{"compound": "amorphous Ga-Zn-O with Ga:Zn = 1:5", "system": "O atom (bonded to 3 Zn; to 4 Zn without the defect; 2.69 Å from the defect) at an O vacancy (charge +2; the missing O was bonded to 4 Zn; nearest metals Zn at 1.9 Å, Zn at 2.0 Å, Zn at 2.3 Å, Zn at 2.4 Å and Ga at 2.9 Å)", "method": "HSE06 on r2SCAN geometries", "remark": "such values missed their lab check; a learned potential made the glass", "electric quadrupole coupling constant C_Q of the O-17 nucleus [MHz]": 2.94}
{"compound": "BeTe", "space_group": "F-43m", "system": "in tension along [100], other stresses relaxed", "method": "r2SCAN meta-GGA", "remark": "past the first instability in r2SCAN", "Cauchy stress at 30% tensile strain [GPa]": 21.7, "Cauchy stress at 32.5% tensile strain [GPa]": 22.8, "Cauchy stress at 35% tensile strain [GPa]": 23.6, "Cauchy stress at 37.5% tensile strain [GPa]": 24.3, "Cauchy stress at 40% tensile strain [GPa]": 24.9, "Cauchy stress at 42.5% tensile strain [GPa]": 25.2}
{"compound": "aqueous conversion of [Hf(C6H10NO4)(OH)(H2O)2] (pentagonal bipyramidal, singlet, ligand bound by 2 alcohol O, 1 amine N and 1 carboxyl O) to [Hf(C6H10NO4)(OH)(H2O)3] (dodecahedral, singlet, ligand bound by 2 alcohol O, 1 amine N and 1 carboxyl O)", "system": "balanced by liquid water; ligand, in any protonation state: bicinate", "method": "ωB97M-V/SMD//B3LYP-D4 with 12 explicit outer waters and a learned potential's vibrations", "remark": "not checked against measurements; unsure by about 10 kJ/mol", "standard Gibbs energy difference (products − reactants) at 25 °C [kJ mol⁻¹]": 22.0}
{"compound": "H3O⁺-mediated hydrolytic cleavage of the Si–Si bond in the silicon model cluster Si(SiH3)2F-SiH3 in aqueous acid", "system": "3 further explicit waters, etchant at 1 mol/L, associative path", "method": "ωB97M-V/SMD//B3LYP-D4", "remark": "this method missed its lab check; probably too high, as the hydronium must stay beside the bond", "relative Gibbs energy of the pre-reactive complex (25 °C, separated reactants as zero) [kJ mol⁻¹]": 36.4, "ΔG‡ of TS2 for Si–Si scission with 2 H transfers at 25 °C, measured from the separated reactants [kJ mol⁻¹]": 166.4, "product-complex free energy at 25 °C, referenced to the free reactants [kJ mol⁻¹]": -45.8}
{"compound": "adsorbate-free GaAs(110)", "system": "etch step COF2(g) → COF (on 1 As) + F (on 1 Ga) (COF2 breaking its C-F bond), 1.35 nm² cell", "method": "r2SCAN+rVV10", "remark": "not checked against measurements; the path starts from an adduct; the saddle covers only a later part of the step; the saddle covers only part of the step", "backward activation energy Ea,b [eV]": 0.62}
{"compound": "Ruddlesden-Popper Sr5Ti4O13 with 1 Sn for Ti in 2 formula units", "system": "stress-free, space group P1, the ideal Ruddlesden-Popper cell's axes a ≤ b", "method": "DFT (PBEsol)", "remark": "the same calculation in r2SCAN+rVV10 missed its lab check; functionals disagree on whether it's polar; the cell is polar, so this may be a frozen ferroelectric's response", "soft-mode frequency along the a axis [cm^-1]": 25, "soft-mode wavenumber along b [cm^-1]": 31, "ω_soft (E ∥ c) [cm^-1]": 123, "Δε_soft/ε_ion along a": 0.12, "relative weight of the soft mode in the phonon part of the permittivity (E ∥ b)": 0.27, "soft-mode fraction of the ionic dielectric tensor component ε_ion,cc": 0.10}
{"compound": "w-AlN", "system": "substitutional Mg on the Al site complexed with substitutional Be on the Al site (Mg_Al–Be_Al), charge -1, spin 1/2, about Cs symmetry, nucleus: Be with 4 N at 1.79 to 1.85 Å, part of the defect, 1.83 Å from the atom with the most spin", "method": "HSE06 hybrid DFT", "integrated p spin density inside the atomic PAW sphere [electrons]": -0.003}
{"compound": "the reaction MoF5* → MoF4* + F* on Si-terminated tetragonal MoSi2(112) precovered with 6.5 Cl per nm²", "system": "1.24 nm² cell", "method": "r2SCAN+rVV10//rev-vdW-DF2", "remark": "the same calculation in rev-vdW-DF2 missed its lab check on clean surfaces' barriers; the surface itself rearranges; the layer rearranges into a higher form than its reference, and a lower one may exist; may include a further rebuilding of the surface; it binds differently on the clean surface", "transition-state energy relative to that on the clean surface, both referenced to the gas phase [eV]": 2.05}
{"compound": "amorphous In-Zn-O with In:Zn = 2:1", "system": "O atom (bonded to 3 In and 1 Zn; 3.30 Å from the defect) at an O vacancy holding one H (charge -1; as H on metal; the missing O was bonded to 3 In; nearest metals In at 1.8 Å, In at 2.1 Å, In at 2.7 Å, In at 3.5 Å and In at 3.6 Å)", "method": "r2SCAN meta-GGA", "remark": "not checked against measurements; a learned potential made the glass; it may ionize in a larger cell; metals trap two of the electrons, and in HSE06 such forms are almost never as stable as charge +1; without the cell's charged background, about 0.2 eV higher per unit of positive charge; with the core hole its sign may differ", "initial-state contribution to the O 1s binding energy shift from the average over O atoms in the defect-free film [eV]": 0.50, "change in the atom's initial-state O 1s binding energy on introducing the defect [eV]": 0.09}
{"compound": "CF2C(O)O adsorbed on Ir(111) precovered with 7.8 F per nm²", "system": "1.03 nm² cell", "method": "rev-vdW-DF2", "net Bader charge of the adsorbate [e]": -0.57, "ΔWF on adsorption [eV]": -0.09, "ω_max of the adsorbate (harmonic) [cm^-1]": 1322}
{"compound": "Co", "space_group": "P63/mmc", "system": "free-standing (0001) nanofilm (thickness 1.19 nm), 6 atomic layers, with 9.6 H atoms/nm² adsorbed in an ordered layer on the top face", "method": "DFT (PBEsol)", "highest atom-resolved magnetic moment [Bohr magnetons]": 1.69, "algebraically smallest magnetic moment on any atom (largest moment defined as positive) [Bohr magnetons]": -0.02, "signed sum of atomic magnetic moments in the 13-atom cell [Bohr magnetons]": 19.07}
{"compound": "ZnS", "space_group": "F-43m", "system": "Li on Zn's site at the perfect screw dislocation, Burgers vector 1/2⟨110⟩, line along ⟨110⟩, core structure: shuffle set, in the middle of a six-membered ring, one defect per 15.2 Å of line", "method": "dielectric-dependent r2SCAN hybrid on r2SCAN geometries", "remark": "the same calculation in r2SCAN missed its lab check in Si", "binding energy to the dislocation in charge state -1 (positive = attractive) [eV]": 0.47}
{"compound": "H interstitial in amorphous InGaZnO4 (cooling rate 270 K/ps)", "system": "168-atom sample no. 5, Fermi level at the conduction band minimum, against ½H2", "method": "HISS", "remark": "a learned potential made the glass; the activation energy is too high, to judge by measurements", "sum of the lowest formation energy and the long-range migration barrier, charge +1 [eV]": 0.32}
{"compound": "Ge(100)-(2×1), with one OH and one H on each dimer, and every OH on the same side of the row", "system": "C atom (in C8H25HfN4; bonded to 3 H and N; C-N 1.45 Å; one of 4 alike) of reacted Hf(NMe2)4 (turned into C8H26HfN4O (with H2O from the slab, on Ge and O)), coverage 0.78 per nm²", "method": "r2SCAN+rVV10", "remark": "other products may be lower", "shortest C–H bond [Å]": 1.09, "maximum bond distance r_max(C–H) [Å]": 1.10, "height h above the top non-H atom of the adsorbate-free slab [Å]": 3.4}
{"compound": "reaction Rh(EtCp)(cod)* → Rh(cyclo[CH2CH2CHCHCH2CHCHCH])(EtCp)* + H* on Rh(111) precovered with 5.7 CO per nm²", "system": "1.57 nm² cell, cod: 1,5-cyclooctadiene", "method": "harmonic transition-state theory on rev-vdW-DF2", "remark": "this method missed its lab check on clean surfaces' barriers; the barrier may be too high, as the path starts above the reactants' lowest state; may be too fast, as any rise to the separated fragments isn't counted", "log10 k_fwd (s⁻¹) at 200 °C": 4.5, "log10 k_fwd (s⁻¹) at 300 °C": 6.1, "log10 k_fwd (s⁻¹) at 400 °C": 7.2}
{"compound": "Ti5Si3", "space_group": "P63/mcm", "system": "F interstitial defect (F_i), under 1 bar each of HF and H2, if no compound forms", "method": "r2SCAN meta-GGA", "remark": "not checked against measurements; beyond the dilute limit, so only a formal value", "log₁₀ solubility of F (F/host atomic ratio) at 100 °C": 14.9, "log₁₀ solubility of F (F/host atomic ratio) at 400 °C": 6.0, "log₁₀ solubility of F (F/host atomic ratio) at 800 °C": 1.9}
{"compound": "gas-phase reaction HfCl3F + HF → HfCl2F2 + HCl", "method": "transition-state theory with Eckart tunneling on PBE0-D3(BJ)//ωB97X-D3(BJ)", "remark": "the same calculation in ωB97M-V missed its lab check on rates", "decadic logarithm of the reaction rate constant in cm³ per molecule per second at 100 °C in the high-pressure limit": -12.4, "decadic logarithm of the reaction rate constant in cm³ per molecule per second at 200 °C in the high-pressure limit": -12.6, "decadic logarithm of the reaction rate constant in cm³ per molecule per second at 300 °C in the high-pressure limit": -12.6, "decadic logarithm of the reaction rate constant in cm³ per molecule per second at 400 °C in the high-pressure limit": -12.6}
{"compound": "NbSi2", "space_group": "P6222", "system": "free-standing (10-10) nanofilm (thickness 1.62 nm), 23 atomic layers, both faces Si-terminated and cut 0.66 Å above the next Si layer, 300 K, current along [0001]", "method": "RPBE on rescaled r2SCAN geometries", "remark": "not checked against measurements", "ballistic-limit G/W [G₀/nm]": 5.85, "area-normalized ballistic conductance [×10¹⁵ S/m²]": 0.278, "bulk-normalized ballistic conductance per area": 0.818, "conductivity ratio σ/σ_bulk assuming equal, constant relaxation times": 0.316}
{"compound": "β-Si3N4(0001) surface terminated with 6.0 NH2 and 6.0 NH per nm²", "system": "band of the rock of CH2 bonded to C and Ru (mixed with the rock of CH3 bonded to C; twist of CH2 bonded to C and Ru; one mode per cell) at the reacting site after the step Ru(dmbd)(CO)3 → Ru(dmbd)(CO)2* + CO (dmbd = 2,3-dimethylbutadiene), 1.5 nm² cell", "method": "r2SCAN+rVV10", "remark": "such values missed their lab check in r2SCAN+rVV10; the product may have lower forms", "harmonic normal-mode frequency [cm^-1]": 1201}
{"compound": "reaction Ni(CH2CHCH2)(Cp)* → Ni(Cp)* + CH2CHCH2* on Al-terminated NiAl(100)", "method": "optB88-vdW//rev-vdW-DF2", "remark": "this method puts whole depositions too far uphill", "reaction energy relative to isolated adsorbed species, without coadsorbate interactions [eV]": -1.28}
{"compound": "an extra S atom in amorphous TiN", "system": "in one cell, at the highest saddle of the easiest endless path, with nearby atoms Ti 2.22, Ti 2.25, Ti 2.32, Ti 2.39, Ti 2.47 Å away, without zero-point energy", "method": "PBEsol on rescaled r2SCAN geometries", "remark": "not checked against measurements; a site's energy may be too low, if the glass itself settled; a most stable site has a host atom moved to another place, and a lower one may have been missed; an unconverged hop may be higher; for H in metallic glasses such barriers are mostly above the measured ones; a learned potential made the glass", "Ea for diffusion [eV]": 4.71}
{"compound": "amorphous In-Zn-O with In:Zn = 5:1", "system": "In atom (neighbours O at 2.01, 2.04, 2.09 and 2.19 Å; nearest metal In at 3.25 Å; 2.42 Å from the defect) at an O vacancy (charge +2; the missing O was bonded to 3 In; nearest metals In at 2.3 Å, In at 2.4 Å, In at 2.4 Å, In at 3.2 Å and In at 3.5 Å)", "method": "r2SCAN ΔSCF", "remark": "not checked against measurements; a learned potential made the glass; without the cell's charged background, about 0.2 eV higher per unit of positive charge", "In 3d chemical shift in binding energy, referenced to the average of all In sites in the defect-free film [eV]": 0.52}
{"compound": "SiO2", "space_group": "P3121", "system": "(10-10) surface, α-quartz structure, 17.0 Å slab, a corrugated cut whose sides interlock by 1.15 Å, with O outermost on both sides, reconstructed in a cell of 7.31 × 7.31 Å at 96°, on one of the slab's two faces, for the O atom 0.04 Å below the outermost atom", "method": "r2SCAN meta-GGA", "remark": "the slab may have begun to change phase, so it may depend on the thickness; may depend on the slab's thickness", "Bader effective charge Q [e]": -1.61, "shortest oxygen-silicon distance [Å]": 1.62}
{"compound": "bare rutile SnO2(110)", "system": "band of the antisymmetric Sn-O stretch of O bonded to Hf and three Sn (the lower in wavenumber of 2 such; one mode per cell) at the reacting site after the step HfCl4 → HfCl3* + Cl*, 1.3 nm² cell", "method": "rev-vdW-DF2", "remark": "such values missed their lab check in r2SCAN+rVV10; the product may have lower forms; less sure, as it couples to atoms that were held", "harmonic normal-mode frequency [cm^-1]": 495}
{"compound": "one chlorine atom introduced into the amorphous Ti42Si8N50 structure", "system": "mean over cells, most stable site half filled in equilibrium with ideal Cl2 gas", "method": "PBEsol on rescaled r2SCAN geometries", "remark": "not checked against measurements; a most stable site has a host atom moved to another place, and a lower one may have been missed; the glass itself settled at a site, which makes this unsure; a site's energy may be too low, if the glass itself settled; a learned potential made the glass", "gas pressure at 25 °C as log₁₀(p/bar)": -62.3, "gas pressure at 100 °C as log₁₀(p/bar)": -47.9, "gas pressure at 400 °C as log₁₀(p/bar)": -22.6}
{"compound": "clean tantalum (110) surface", "system": "ordered monolayer of the thiol C12H10S (R-SH → RS* + ½ H2, R = biphenyl-4-yl), 4.35 molecules per nm², 2 per cell", "method": "optB88-vdW on rev-vdW-DF2 geometries", "remark": "not checked against measurements", "SAM formation energy per molecule vs the unfunctionalized surface and gas-phase precursor (negative if exothermic) [eV]": -3.55}
{"compound": "a-In–Ga–Zn–O with cation ratio In:Ga:Zn = 3:1:1", "system": "In atom (with a share of the trapped electrons; neighbours O at 2.15, 2.18, 2.23, 2.53 and 2.65 Å; nearest metal Zn at 3.13 Å; 1.75 Å from the defect) at an O vacancy (charge 0; the missing O was bonded to 2 In and 2 Zn; nearest metals In at 1.6 Å, In at 1.8 Å, Zn at 2.3 Å, Zn at 2.5 Å and Zn at 3.2 Å)", "method": "r2SCAN ΔSCF", "remark": "not checked against measurements; a learned potential made the glass; includes a lasting rearrangement of the glass", "In 3d chemical shift in binding energy, referenced to the average of all In sites in the defect-free film [eV]": -0.07}
{"compound": "polar Pca2_1 HfO2(111) slab between the (0001) faces of two ruthenium electrodes shorted together", "system": "6 cation planes thick, hcp Ru strained to fit the film, abrupt single-domain model, polarization counted from cubic fluorite, with 1/2 O removed and 1/2 N added for each outermost cation at its top interface, at the bottom electrode", "method": "PBEsol on r2SCAN+rVV10 geometries", "remark": "the same calculation in r2SCAN+rVV10 missed its lab check; includes any change in the interface's bonding", "electron barrier with polarization pointing away from the electrode minus that with it pointing toward the electrode [eV]": -0.27}
{"compound": "SiC", "space_group": "P63mc", "system": "6H polytype, in shear on (10-10) along [-12-10], other stresses relaxed", "method": "r2SCAN meta-GGA", "shear force per unit deformed area at 21% shear strain [GPa]": 34.7, "shear force per unit deformed area at 24.5% shear strain [GPa]": 37.1, "shear force per unit deformed area at 28% shear strain [GPa]": 38.2, "shear force per unit deformed area at 31.5% shear strain [GPa]": 38.2, "shear force per unit deformed area at 35% shear strain [GPa]": 36.9}
{"compound": "gas-phase reaction Al(C2H5)3 + CH3CH2OH → Al(CH3CH2O)(C2H5)2 + C2H6", "method": "ωB97M-V//ωB97X-D3(BJ)", "Eckart tunneling coefficient of the highest-lying transition state at 100 °C": 1, "Eckart tunneling coefficient of the highest-lying transition state at 200 °C": 1, "Eckart tunneling coefficient of the highest-lying transition state at 300 °C": 1, "Eckart tunneling coefficient of the highest-lying transition state at 400 °C": 1}
{"compound": "sphalerite-type AlN with As on 2.08% of the anion positions", "system": "stress-free, Al48N47As cell", "method": "r2SCAN+rVV10", "remark": "not checked against measurements", "energy referenced to the wurtzite polymorph [meV per formula unit]": 44.8}
{"compound": "zinc-blende GaP", "space_group": "F-43m", "system": "Rh on Ga's site, charge +2, atom: Ga with 4 P at 2.35 to 2.42 Å, 3.8 Å from the defect", "method": "PBEsol ΔSCF on r2SCAN geometries", "remark": "such values missed their lab check, which had only other elements; one k-point can split like atoms by about 0.3 eV", "ΔEB(Ga 2p) relative to the perfect crystal [eV]": 0.42}